Simulation summary

Dy2SrO4 (space group No. 227)
functional: DFT-r2SCAN
theoretical density: 6.78 g/cc
energy above the convex hull of competing phases: 31 meV atom⁻¹

TlIrHf4 (space group No. 123)
functional: vdW-DF-cx
theoretical density: 15.26 g/cc
energy above the convex hull of competing phases: 26 meV atom⁻¹
D(EF): 0.63 per eV per atom

Ru3Er2Si5 (space group No. 72)
functional: DFT-r2SCAN
theoretical density: 8.09 g/cc
energy above the convex hull of competing phases: -36 meV atom⁻¹
D(EF): 0.15 per eV per atom

CaGeP2O8 (space group No. 15)
functional: DFT-r2SCAN
theoretical density: 3.63 g/cc
energy above the convex hull of competing phases: -6 meV atom⁻¹
atomization energy per atom: 5.48 eV per atom

ordered Hg0.75Zn0.25S (space group No. 215)
functional: r²SCAN+rVV10
theoretical density: 6.92 g/cc
energy above the convex hull of competing phases: 42 meV atom⁻¹
atomization energy per atom: 2.41 eV per atom

AlCaSr2O4F (space group No. 69)
functional: DFT-r2SCAN
theoretical density: 4.48 g/cc
energy above the convex hull of competing phases: 15 meV atom⁻¹
atomization energy per atom: 5.77 eV per atom

Y3AsTe3 (space group No. 11)
functional: r²SCAN+rVV10
theoretical density: 5.50 g/cc
energy above the convex hull of competing phases: 53 meV atom⁻¹
atomization energy per atom: 5.05 eV per atom
D(EF): 0.075 per eV per atom

HgKAs (space group No. 194)
functional: r²SCAN+rVV10
theoretical density: 6.01 g/cc
energy above the convex hull of competing phases: -39 meV atom⁻¹
atomization energy per atom: 2.02 eV per atom
D(EF): 0.03 per eV per atom

MnFe2Ge3 (space group Cmmm)
functional: DFT-r2SCAN
theoretical density: 7.23 g/cc
energy above the convex hull of competing phases: 54 meV atom⁻¹
atomization energy per atom: 4.07 eV per atom
D(EF): 0.43 per eV per atom

Zr4KSe8 (space group No. 166)
functional: DFT-r2SCAN
theoretical density: 4.21 g/cc
energy above the convex hull of competing phases: -8 meV atom⁻¹
atomization energy per atom: 5.00 eV per atom
D(EF): 0.38 per eV per atom

Al3Ag2La (space group No. 191)
functional: DFT-r2SCAN
theoretical density: 6.07 g/cc
energy above the convex hull of competing phases: -14 meV atom⁻¹
atomization energy per atom: 3.82 eV per atom
D(EF): 0.29 per eV per atom

Ba3CaGe3 (space group Cmcm)
functional: DFT-r2SCAN
theoretical density: 4.73 g/cc
atomization energy per atom: 3.47 eV per atom
D(EF): 0.143 per eV per atom

PtRb2Cl2F4 (space group No. 139)
functional: optB86b-vdW
theoretical density: 4.70 g/cc
energy above the convex hull of competing phases: 25 meV atom⁻¹

alpha-samarium metal
functional: rev-vdW-DF2
theoretical density: 7.69 g/cc
energy above the convex hull of competing phases: 0 meV atom⁻¹
D(EF): 1.22 per eV per atom
expt.: density = 7.5 g/cm³ (298 K)

ZrOTe (space group P4/nmm)
functional: r²SCAN+rVV10
theoretical density: 6.50 g/cc
energy above the convex hull of competing phases: 24 meV atom⁻¹
atomization energy per atom: 6.16 eV per atom

TmTe5 (space group No. 63)
functional: vdW-DF-cx
theoretical density: 6.59 g/cc
energy above the convex hull of competing phases: 100 meV atom⁻¹
D(EF): 0.30 per eV per atom

SnPt2Y (space group No. 194)
functional: DFT-PBEsol
theoretical density: 12.58 g/cc
energy above the convex hull of competing phases: -24 meV atom⁻¹
D(EF): 0.47 per eV per atom

Sn2TiO6 (space group No. 136)
functional: r²SCAN+rVV10
theoretical density: 6.14 g/cc
energy above the convex hull of competing phases: 31 meV atom⁻¹
atomization energy per atom: 5.61 eV per atom

TiHf3Ra4O12 (space group No. 123)
functional: DFT-r2SCAN
theoretical density: 9.55 g/cc
energy above the convex hull of competing phases: 13 meV atom⁻¹
atomization energy per atom: 6.67 eV per atom

ordered Hf0.5Zr0.5O2 (space group No. 4)
functional: DFT-r2SCAN
theoretical density: 8.20 g/cc
energy above the convex hull of competing phases: 19 meV atom⁻¹
atomization energy per atom: 7.66 eV per atom

Ti7Al2O15 (space group No. 12)
functional: DFT-r2SCAN
theoretical density: 4.17 g/cc
energy above the convex hull of competing phases: 5 meV atom⁻¹
atomization energy per atom: 6.70 eV per atom
D(EF): 0.28 per eV per atom

InSrBaSbO6 (space group No. 216)
functional: DFT-r2SCAN
theoretical density: 6.66 g/cc
energy above the convex hull of competing phases: 25 meV atom⁻¹
atomization energy per atom: 4.95 eV per atom

L21 PbMnRh2
functional: DFT-r2SCAN
theoretical density: 12.07 g/cc
energy above the convex hull of competing phases: 5 meV atom⁻¹
atomization energy per atom: 4.50 eV per atom
D(EF): 0.32 per eV per atom

Ca3Ga4 (space group Immm)
functional: DFT-r2SCAN
theoretical density: 3.84 g/cc
energy above the convex hull of competing phases: 12 meV atom⁻¹
atomization energy per atom: 3.07 eV per atom
D(EF): 0.51 per eV per atom